Calculated properties

formula & symmetry & system & functional & result \\
\hline
hcp Fe & P63/mmc & +2.25% shear strain between [0001] and [1-100] & r²SCAN & lowest optical phonon at the zone centre (negative if imaginary) 243.0 cm⁻¹ \\
Ag2InGaSe4 & I-4 & - & PBEsol & lowest optical phonon at the zone centre (negative if imaginary) 25.49 cm⁻¹ \\
LiTiRhPb & #216 & on the lattice of LiZrRhPb & r²SCAN & lowest optical phonon at the zone centre (negative if imaginary) 135.4 cm⁻¹; mean electronic relative permittivity 22.95; long-wavelength refractive index (mean over directions) 4.790; birefringence (extraordinary less ordinary index) 0.000 \\
BeZn₃S₃Se & #160 & - & r²SCAN & lowest optical phonon at the zone centre (negative if imaginary) 51.36 cm⁻¹; mean electronic relative permittivity 5.525; long-wavelength refractive index (mean over directions) 2.350; birefringence (extraordinary less ordinary index) 0.021 \\
ordered Ga₀.₆Al₀.₄As₀.₂Sb₀.₈ & #44 & +1.5% uniaxial strain along [010], other dimensions held & PBEsol & lowest optical phonon at the zone centre (negative if imaginary) 44.83 cm⁻¹ \\
LaTi₂Si₂N & #139 & - & PBEsol & lowest optical phonon at the zone centre (negative if imaginary) 107.3 cm⁻¹; resistivity from phonons at 300 K (in the basal plane) 97.88 μΩ cm; resistivity from phonons at 300 K (along c) 80.24 μΩ cm; electron-phonon coupling constant λ 0.794; electrons' mean free path at 300 K 1.885 nm \\
AgNCO & #11 & - & rVV10 & lowest optical phonon at the zone centre (negative if imaginary) 37.90 cm⁻¹ \\
RuAl₂ & #139 & -2.25% uniaxial strain along [110] & PBEsol & lowest optical phonon at the zone centre (negative if imaginary) 255.1 cm⁻¹ \\
SrSnS₃ & #167 & on the lattice of BaSnS3 & HSE06 & lowest optical phonon at the zone centre (negative if imaginary) -85.09 cm⁻¹ \\
NaLaSn₂O₆ & #146 & - & PBEsol & lowest optical phonon at the zone centre (negative if imaginary) 15.83 cm⁻¹; mean electronic relative permittivity 4.610; long-wavelength refractive index (mean over directions) 2.147; birefringence (extraordinary less ordinary index) -0.040 \\
ordered Hf₀.₅Zr₀.₅STe & #164 & +1.5% biaxial strain in the (0001) plane & vdW-DF & lowest optical phonon at the zone centre (negative if imaginary) 12.56 cm⁻¹ \\
ordered LiBa₀.₅Ca₀.₅Sb & #164 & - & MACE-MPA-0 (machine-learned potential) & lowest optical phonon at the zone centre (negative if imaginary) 70.09 cm⁻¹ \\
Cs2NaCdF6 & Fm-3m & - & HSE06 & lowest optical phonon at the zone centre (negative if imaginary) -109.9 cm⁻¹ \\
TlSiS₃ & #162 & +0.5% biaxial strain in the (0001) plane & vdW-DF3-opt1 & lowest optical phonon at the zone centre (negative if imaginary) 24.75 cm⁻¹ \\
Ag2CdGeCl6 & R3 & on the lattice of Ag2PbGeCl6 & PBEsol & lowest optical phonon at the zone centre (negative if imaginary) 21.52 cm⁻¹; mean electronic relative permittivity 4.518; long-wavelength refractive index (mean over directions) 2.126 \\
Ti₂ZnN MAX phase & - & +2.4% uniaxial strain along [1-100], other dimensions held & PBEsol & lowest optical phonon at the zone centre (negative if imaginary) 81.27 cm⁻¹ \\